First-principles data

SrPbO2 [Pmmn] by DFT (r2SCAN) → minimum optical phonon frequency ω_min at the Γ point (imaginary modes negative) 20.85 cm^-1, average high-frequency dielectric constant 4.485, mean long-wavelength refractive index 2.118